First-principles data

According to r2SCAN+U, KCoO2 in I-42d, No. 122 has a formation energy of -1.42 eV/atom.
At the r2SCAN meta-GGA level, AgBiW2O8 in I-4 shows a formation energy of -1.87 eV/atom.